Calculated properties

r²SCAN+rVV10 predicts that the monoclinic Bi1 Rb1 S4 Si1 (001) surface (space group P2$_{1}$/c, No. 14) (top layer Rb, then S) has a calculated surface electronic gap of 2.27 eV.
r²SCAN+rVV10 gives the orthorhombic Bi2 Ge1 S4 (011) surface (space group Pnma, No. 62) (top layer S, then BiS) a calculated surface electronic gap of 1.07 eV.